Simulation summary

Within DFT-r2SCAN, CdIn<sub>2</sub>SnAs<sub>3</sub>P (Cc, No. 9) is found to have an energy relative to the Cm order with 67% unlike pairs of 14.93 meV/atom.
Within WC, Fe3Te4 (C2/m) (remark: not the ground state) is found to have a net magnetic moment of 0.5 μB/atom.